DFT results

We ran r²SCAN+U on Ba2NiTaO6 [#225] and found that its C11 is 193 GPa, its C12 is 108 GPa and its C44 is 98.3 GPa.

We ran r²SCAN+U on MgNi2O4 [Cm] and found that its C11 is 301 GPa, its C12 is 137 GPa, its C13 is 112 GPa, its C22 is 281 GPa, its C23 is 115 GPa and its C33 is 304 GPa.